Task: estimate the PBEsol result for La1 Pt1 Sn2 (space group #11).
Answer: formation energy from the elements -0.90 eV atom⁻¹

Q: What does MACE-MPA-0 (machine-learned potential) give for Co2 Mg1 Pb1 (space group #123)?
A: The C44 is 65.07 GPa, the isotropic Poisson ratio (VRH) is 0.287, the speed of sound (longitudinal, polycrystalline) is 4.160 km/s, the transverse acoustic velocity vT in polycrystalline form is 2.273 km/s and the Debye temperature ΘD from the average sound velocity is 303.6 K.

Q: What does HISS give for In3 Ti2 (space group #83)?
A: The calculated energy band gap is 0.00 eV.

Task: estimate the r2SCAN result for Al2 Co1 Cu2 Nb1 (space group #51) (+2% [010] uniaxial strain).
Answer: N(E) within ~0.4 eV of EF 0.543 states/eV per atom, E_strain 1.341 meV per atom and stress along the uniaxial loading direction (positive for tension) 1.265 GPa

Q: What does PBEsol give for Bi1 Hg1 Sn1 (space group #107) (remark: doubtful: it relaxed to a cell whose proportions differ from the given one's by over 8%)?
A: The C44 is 8.34 GPa, the isotropic Poisson ratio (VRH) is 0.469, the speed of sound (longitudinal, polycrystalline) is 2.460 km/s, the transverse acoustic velocity vT in polycrystalline form is 0.596 km/s and the Debye temperature ΘD from the average sound velocity is 68.03 K.

Q: What does PBEsol give for Al2 Co2 Ir1 Mn2 Pd1 (space group #74)?
A: The density ρ is 9.544 g/cm^3, the mean NN distance is 2.523 Å, the a-axis lattice constant is 5.962 Å, the b is 11.65 Å and the c is 5.814 Å.

Task: estimate the r2SCAN result for Ga3 Y1 (space group #221) (with the lattice vectors of YPt3).
Answer: mean NN distance 2.898 Å and average distance from the Ga site to its 12 nearest neighbors 2.898 Å

Task: estimate the PET-OMat-S (machine-learned potential) result for Ge2 Te7 Ti2 (space group #12).
Answer: formation energy from the elements -0.26 eV atom⁻¹